Calculated properties

tetragonal Sr8Sb4OF2 in I4/mmm, holes; r2SCAN + SOC; Seebeck coefficient at 600 K and a carrier concentration of 1e+18 cm⁻³: 515 uV/K; Seebeck coefficient at 600 K and a carrier concentration of 1e+19 cm⁻³: 319 uV/K; Seebeck coefficient at 600 K and a carrier concentration of 1e+20 cm⁻³: 146 uV/K; Seebeck coefficient at 600 K and a carrier concentration of 1e+21 cm⁻³: 65 uV/K
monoclinic Mg2TeSe in Cm, electrons; r2SCAN + SOC; Seebeck coefficient at 600 K and a carrier concentration of 1e+18 cm⁻³: -394 uV/K; Seebeck coefficient at 600 K and a carrier concentration of 1e+19 cm⁻³: -208 uV/K; Seebeck coefficient at 600 K and a carrier concentration of 1e+20 cm⁻³: -103 uV/K
tetragonal SrC2 in I4/mmm, electrons; HSE06 + SOC; Seebeck coefficient at 600 K and a carrier concentration of 1e+18 cm⁻³: -564 uV/K; Seebeck coefficient at 600 K and a carrier concentration of 1e+19 cm⁻³: -366 uV/K; Seebeck coefficient at 600 K and a carrier concentration of 1e+20 cm⁻³: -180 uV/K; Seebeck coefficient at 600 K and a carrier concentration of 1e+21 cm⁻³: -52 uV/K
suredaite (PbSnS3), electrons; HSE06 + SOC; Seebeck coefficient at 600 K and a carrier concentration of 1e+18 cm⁻³: -654 uV/K; Seebeck coefficient at 600 K and a carrier concentration of 1e+19 cm⁻³: -457 uV/K; Seebeck coefficient at 600 K and a carrier concentration of 1e+20 cm⁻³: -264 uV/K; Seebeck coefficient at 600 K and a carrier concentration of 1e+21 cm⁻³: -93 uV/K
rhombohedral Ca3CoScO6 in R-3c, holes; r2SCAN+U + SOC; Seebeck coefficient at 600 K and a carrier concentration of 1e+18 cm⁻³: 752 uV/K; Seebeck coefficient at 600 K and a carrier concentration of 1e+19 cm⁻³: 554 uV/K; Seebeck coefficient at 600 K and a carrier concentration of 1e+20 cm⁻³: 358 uV/K; Seebeck coefficient at 600 K and a carrier concentration of 1e+21 cm⁻³: 181 uV/K
triclinic Cu2WO4 in P-1, holes; r2SCAN + SOC (remark: The undoped crystal's own electrons and holes change the coefficient by 10 μV/K or more up to 10¹⁹ per cm³ at 900 K, and the second set's often at heavier doping and lower temperature too. Those values, of which some even have their sign reversed, hang on the gap, and on giving electrons and holes the same relaxation time. r2SCAN usually makes a gap too narrow. HSE06 gives these bands a gap of 2.29 eV; The holes are so heavy that they may hop rather than move in bands, which the calculation assumes); Seebeck coefficient at 600 K and a carrier concentration of 1e+18 cm⁻³: 770 uV/K; Seebeck coefficient at 600 K and a carrier concentration of 1e+19 cm⁻³: 572 uV/K; Seebeck coefficient at 600 K and a carrier concentration of 1e+20 cm⁻³: 374 uV/K; Seebeck coefficient at 600 K and a carrier concentration of 1e+21 cm⁻³: 173 uV/K
trigonal Ge3SiO8 in P3_221, electrons; r2SCAN + SOC; Seebeck coefficient at 600 K and a carrier concentration of 1e+18 cm⁻³: -485 uV/K; Seebeck coefficient at 600 K and a carrier concentration of 1e+19 cm⁻³: -290 uV/K; Seebeck coefficient at 600 K and a carrier concentration of 1e+20 cm⁻³: -119 uV/K
monoclinic Mg3Se2S in Cc, electrons; r2SCAN + SOC; Seebeck coefficient at 600 K and a carrier concentration of 1e+18 cm⁻³: -401 uV/K; Seebeck coefficient at 600 K and a carrier concentration of 1e+19 cm⁻³: -212 uV/K; Seebeck coefficient at 600 K and a carrier concentration of 1e+20 cm⁻³: -88 uV/K